{"compound": "Al5Sb3Te3", "space_group": "#25", "system": "+1.5% biaxial (001) strain at constant perpendicular cell length", "method": "WC", "theoretical E_gap [eV]": 0.5}
{"compound": "Cd3Zn8", "space_group": "#12", "system": "lattice parameters set to Au3Zn8 values", "method": "HISS", "theoretical E_gap [eV]": 0.0}